* MgO (Fm-3m, no. 225), Ga_Mg, charge 0, spin 1/2, about Oh symmetry, nucleus: Mg with 6 O at 2.10 to 2.11 Å, 2.99 Å from the atom with the most spin, mean of 12 alike: HSE06 (remark: this charge is never the stable one; the isotropic part lacks core polarization) principal ²⁵Mg hyperfine value (smallest in size) -0.75 MHz, principal ²⁵Mg hyperfine value (middle in size) -0.80 MHz, principal ²⁵Mg hyperfine value (largest in size) -1.04 MHz
* a-In–Ga–Zn–O with cation ratio In:Ga:Zn = 10:1:1, In atom (bonded to 5 O at 2.02 to 2.36 Å), defect-free, quenched sample 7: HSE06 on r²SCAN geometries (remark: such values missed their lab check, which had only other elements; a learned potential made the glass) quadrupole coupling C_Q of ¹¹⁵In 326 MHz
* MgSiO3 glass, one Ne atom, at one cell's lowest site, centred 2.51 Å from the nearest atom of the undisturbed glass, closest contact Ne to Mg 2.49 Å: rev-vdW-DF2 on r²SCAN+rVV10 geometries (remark: not checked against measurements; a learned potential made the glass; bonds of the glass change) solution energy (from the free gas, negative if bound) 0.07 eV
* the reaction SiHCl2* → SiCl2* + H* on Ni/Si-terminated NiSi(010) (axes b < a < c): harmonic transition-state theory on RPBE//rev-vdW-DF2 log10 of the forward rate constant in s⁻¹ (200 °C) 11.3, log10 of the forward rate constant in s⁻¹ (300 °C) 11.7, log10 of the forward rate constant in s⁻¹ (400 °C) 12.0, log10 of the backward rate constant in s⁻¹ (300 °C, per site at unit coverages) 4.5
* α-Al2O3, Ta_i, net spin 1 μB at charge 0 and 2 μB at charge -1, in a metastable form at charge 0: DD-r²SCAN (remark: one charge is never the lowest (negative U); the spin is unsure; such values missed their lab check) vertical photoionization energy (electron release from charge -1) 4.06 eV, vertical emission energy if radiative (hole capture at charge -1) 6.09 eV
* InGaZnO4 (P2/m, no. 10), (Zn_Ga–N_O) defect complex, with its cations ordered, on the O site with 1 Ga + 3 In neighbours at a mean 2.15 Å, net spin 1 μB at charge +3 and 2 μB at charge +2, in a metastable form at charge +2: r2SCAN (remark: it has rearranged away from the named sites; an unsure charge correction; such barriers missed their lab check, and real ones can be far lower) classical capture barrier from the configuration-coordinate curves (hole capture at charge +2) 0.18 eV
* a-GaZnO (Ga:Zn = 1:1), Ga atom (bonded to 4 O; to 5 O without the defect; 2.83 Å from the defect) at an O vacancy with one H 3.9 Å away (charge -1; as H on metal; the missing O was bonded to 3 Ga; the metals nearest to the vacant site are Ga at 1.3 Å, Ga at 1.5 Å, Zn at 1.8 Å, Zn at 3.2 Å and Zn at 3.3 Å): LAK on r²SCAN geometries (remark: such values missed their lab check; a learned potential made the glass; metals trap two of the electrons) quadrupole coupling C_Q of ⁷¹Ga 12.6 MHz
* Hf (P63/mmc), Li migration by the interstitial mechanism: PBEsol on r²SCAN geometries (remark: not checked against measurements) solution energy at the highest saddle (against bulk Li) 3.08 eV
* a single Mg adatom on bare AlN(10-10): transition-state theory on r²SCAN+rVV10 (remark: this method missed its lab check on barriers) rate per path of hopping in the easiest direction (25 °C) 3.8e+09 s⁻¹, rate per path of hopping in the easiest direction (100 °C) 1.5e+10 s⁻¹, rate per path of hopping in the easiest direction (250 °C) 7.3e+10 s⁻¹, rate per path of hopping in the easiest direction (400 °C) 1.8e+11 s⁻¹
* bare monoclinic ZrO2(-111), surface Zr atom (bonded to 6 O, and to S of the adsorbate; 1.1 Å below the adsorbate-free surface's top heavy atom) beside intact adsorbed BuSH, coverage 0.75 per nm²: r²SCAN+rVV10 (remark: at best metastable, as a reacted form is lower) shortest bond length Zr-O 2.09 Å, longest bond length Zr-O 2.29 Å, bond length Zr-S (to the adsorbate) 2.82 Å
* reaction Cu(dmap)2* → Cu(dmap)* + dmap* on Al/Cu-terminated θ-CuAl2(101), dmap: 1-dimethylamino-2-propoxide: r²SCAN+rVV10//rev-vdW-DF2 (remark: the same calculation in rev-vdW-DF2 missed its lab check; a bond is so stretched that an adsorbate may be little more than its pieces; it probably has a faster way to split) activation barrier from the adsorbed reactant 0.17 eV
* β-Si3N4(10-10) covered with NH2 (4.5 nm⁻²) and NH (4.5 nm⁻²), band of the antisymmetric N-C stretch of CH3 bonded to N (3 modes per cell) at the reacting site after the step N-H* + Hf(NMe2)4 → N-Hf(NMe2)3* + HNMe2, 1.3 nm² cell: r²SCAN+rVV10 (remark: not checked against measurements; the product may have lower forms) infrared intensity (per cell, field normal to the surface) 18 km/mol
* GaP (F-43m, no. 216), nickel on the gallium sublattice at the Ga-core 30° Shockley partial dislocation, Burgers vector 1/6⟨112⟩, line along ⟨110⟩, glide plane (111), core structure: glide set, with its core atoms paired along the line, one defect per 15.4 Å of line: dielectric-dependent r²SCAN hybrid on r²SCAN geometries (remark: the same calculation in r2SCAN missed its lab check in Si) binding energy to the dislocation (positive if they attract, Fermi level at mid-gap, charge 0 at the core and -1 in the bulk) 0.32 eV
* HfZrO4 (Pc, no. 7), (Y_Zr–Ga_Hf) defect complex, polar orthorhombic phase, Hf and Zr in alternate (001) planes, charge 0, atom: Ga with 6 O at 1.87 to 2.30 Å, part of the defect: HSE06 ΔSCF on r²SCAN geometries (remark: such values missed their lab check, which had only other elements) core-level Ga 2p binding-energy shift (relative to Ga on Hf's site at charge -1) 0.31 eV
* a-InGaO (In:Ga = 1:2), O atom (neighbours Ga at 1.86 Å (which has 4 O), Ga at 1.89 Å (5 O), In at 2.10 Å (5 O); 2.72 Å from the defect) at an O vacancy (charge 0; the missing O was bonded to 2 Ga; nearest metals Ga at 1.6 Å, Ga at 1.7 Å, Ga at 2.6 Å, In at 3.3 Å and In at 3.5 Å), 1 eV broadening, energy scale calibrated to ZnO's measured peak: r²SCAN with half a core hole (remark: not checked against measurements; a learned potential made the glass) peak cross-section of the O K-edge absorption (1st of 2 peaks) 1.11 Mb, peak cross-section of the O K-edge absorption (2nd of 2 peaks) 0.49 Mb
* VSi2 (P6222, no. 180), C40 structure, in tension along [0001], other stresses relaxed: RPBE (remark: not checked against measurements) engineering tensile strain at the peak stress 20 %
* an N vacancy near the interface of SiO2 on Si3N4 (model 2), 6.3 Å into the amorphous Si3N4 from interface 2, at a site bonded to 3 Si: HSE06 (remark: one site in one model; this method missed its lab check; includes rebonding) vertical level above valence band of amorphous Si3N4 (charge +1 to 0) 4.17 eV, relaxation energy after the vertical transition (charge +1 to 0) 2.66 eV, vertical level above valence band of amorphous Si3N4 (charge 0 to +1) -0.02 eV, relaxation energy after the vertical transition (charge 0 to +1) 1.54 eV, mass-weighted displacement ΔQ between the charge states (+1/0) 6.7 amu^½ Å
* monoclinic HfO2 (P21/c, no. 14), (Va_O–Nb_Hf) defect complex, charge -3, spin 1, on the O site with 3 Hf at a mean 2.08 Å, about C1 symmetry, nucleus: Hf with 6 O at 2.11 to 2.46 Å and 1 Nb at 2.78 Å, 2.78 Å from the atom with the most spin: DD-PBE0 on HSE06 geometries (remark: hardly checked against measurements for such a metal; the ground state is unsure; the isotropic part lacks core polarization) isotropic ¹⁷⁷Hf hyperfine coupling a 63.4 MHz, axial ¹⁷⁷Hf hyperfine coupling b (A∥ = a + 2b) 4.05 MHz
* otherwise adsorbate-free Si(001)(2×1) whose topmost atomic layer is Ge, reaction CH2CH(CH3)2* → H* + CH2C(CH3)2(g) (β-hydride elimination; the group's β H atom goes to a surface Ge atom that is two bonds from its site) at the two atoms of one dimer (Ge-CH2CH(CH3)2 and Ge-H), 2.36 nm² cell: transition-state theory on rev-vdW-DF2//r²SCAN+rVV10 (remark: not checked against measurements; a state with two lone dangling bonds may have a lower, spin-polarized form; the products lie above the transition state) log10 of the rate constant of crossing the barrier in s⁻¹ (400 °C) 4.5, log10 of the rate constant of crossing the barrier in s⁻¹ (600 °C) 6.5, log10 of the rate constant of crossing the barrier in s⁻¹ (800 °C) 7.9, log10 of the rate constant of crossing the barrier in s⁻¹ (1000 °C) 8.8
* α-Ga2O3, C_O: DD-RSH-CAM highest stable charge 6 e
* an O vacancy holding one H in amorphous In-La oxide (In:La = 5:1), mean over sites: r2SCAN (remark: a learned potential made the glass; not checked against measurements) reaction energy per H of filling the vacancy from H2 gas (negative if favourable) (charge 0 when empty and +1 when filled, Fermi level at the conduction band minimum) -0.45 eV, reaction energy per H of filling the vacancy from H2 gas (negative if favourable) (charge +2 when empty and +1 when filled, Fermi level at the conduction band minimum) -0.09 eV
* Ti atom dissolved interstitially in amorphous Al3O3N, charge +2, Fermi level at mid-gap, mean over cells' lowest sites: PBEsol on r²SCAN geometries (remark: not checked against measurements; a learned potential made the glass; an electronic state is unsure) solution energy (against bulk Ti) 0.00 eV, solution energy (against a free Ti atom) -5.82 eV
* amorphous In-Ga-Zn oxide (In:Ga:Zn = 1:1:4), O atom (bonded to 1 Ga and 3 Zn at 1.88 to 2.40 Å), defect-free, quenched sample 5: r2SCAN (remark: such values missed their lab check; a learned potential made the glass) quadrupole coupling C_Q of ¹⁷O 3.68 MHz, field-gradient asymmetry η 0.79
* grain boundary diffusion of H along the Σ5 (310)[001] symmetric tilt grain boundary in fcc Al: PBEsol (remark: the same calculation in r2SCAN missed its lab check) segregation energy from its most stable site in bulk Al (negative if bound) -0.26 eV
* SiH3Cl* → SiH2Cl* + H* step on IrSi(011) with Si termination, axes b < a < c, and 19.1 Ir per nm² preadsorbed, 1.57 nm² cell: rev-vdW-DF2 (remark: this method missed its lab check on clean surfaces' barriers; the saddle is mainly another motion than the bond's breaking; the clean surface's value is doubtful) energy of the transition state less that on the clean surface, both relative to the gas -0.10 eV
* bare Ir(111), band of the rock of CH3 bonded to N (mixed with the antisymmetric N-C stretch of CH3 bonded to N; the 2nd highest in wavenumber of 3 such; 6 modes per cell) at the reacting site after the step Ti(NMe2)4 → Ti(NMe2)3* + NMe2*, 1.0 nm² cell: r²SCAN+rVV10 (remark: not checked against measurements; the product may have lower forms) infrared intensity (per cell, field normal to the surface) 0.7 km/mol
* α-quartz SiO2(10-10) slab with vicinal silanols at 7.6 per nm², band of the antisymmetric C-H stretch of CH3 bonded to Si (6 modes per cell) at the reacting site after the step O-H* + SiMe3(NMe2) → O-SiMe3* + HNMe2, 1.3 nm² cell: r²SCAN+rVV10 (remark: such values missed their lab check in r2SCAN+rVV10; the product may have lower forms) harmonic wavenumber (intensity-weighted mean) 3100 cm-1, anharmonic wavenumber (Morse estimate) 2975 cm-1, harmonic wavenumber with D in place of H 2292 cm-1
* near-interface V_O for SiO2 on polar 4H-SiC faces, model 3, 3.8 Å into the amorphous SiO2 from interface 1, the Si face, (0001), of 4H-SiC against SiO2, at a site bonded to 2 Si: HSE06 (remark: one site in one model; shallow levels aren't counted; includes a wider rearrangement of the stack; its rebonding leaves an atom further out short of a bond) stable charge with the Fermi level at the VBM of 4H-SiC 2 e, stable charge with the Fermi level at the CBM of 4H-SiC 0.00 e
* a-In–Ga–Zn–O with cation ratio In:Ga:Zn = 3:2:1, O atom (bonded to 3 In and 1 Zn; 2.80 Å from the defect) at an O vacancy holding two H (charge 0; as two H on metals; the missing O was bonded to 2 In, 1 Ga and 1 Zn; nearest metals Zn at 1.7 Å, Ga at 2.0 Å, In at 2.8 Å, In at 2.8 Å and In at 3.2 Å): LAK on r²SCAN geometries (remark: such values missed their lab check; a learned potential made the glass; includes a lasting rearrangement of the glass; the sign means little, as η is near 1) quadrupole coupling C_Q of ¹⁷O 1.80 MHz
* the reaction SiF2CH3* → SiFCH3* + F* on Pt(111): r²SCAN+rVV10//rev-vdW-DF2 (remark: not checked against measurements) reaction energy (each species adsorbed separately) 1.46 eV
* thermal (non-plasma) ALD of Mo2N on the Mo/N-terminated β-Mo2N(001) surface, MoI4 first, then NH3, doses: 10 Pa for 2 s then 100 Pa for 10 s, with 5 s purges: a mean-field microkinetic model on optB88-vdW//rev-vdW-DF2 (worse than guessing on published processes) (remark: this model missed its lab check; the model lacks some of a nitride's states, so a lack of growth may be false; growth from the precursor alone may be false; saturation is unsure, as dense layers rebuild the surface; self-limited growth, off the film's composition; the amount may depend on the film's assumed reach) net Mo growth per cycle (400 °C) 29 atoms/nm², net N growth per cycle (400 °C) 29 atoms/nm²
* a-GaZnO (Ga:Zn = 5:1), O atom (bonded to 2 Ga and 1 Zn; 3.66 Å from the defect) at an O vacancy holding one H (charge -1; as H on metal; the missing O was bonded to 2 Ga and 1 Zn; nearest metals Ga at 1.4 Å, Ga at 1.8 Å, Zn at 2.8 Å, Ga at 3.2 Å and Ga at 3.3 Å): LAK on r²SCAN geometries (remark: such values missed their lab check; a learned potential made the glass; metals trap two of the electrons) quadrupole coupling C_Q of ¹⁷O 5.80 MHz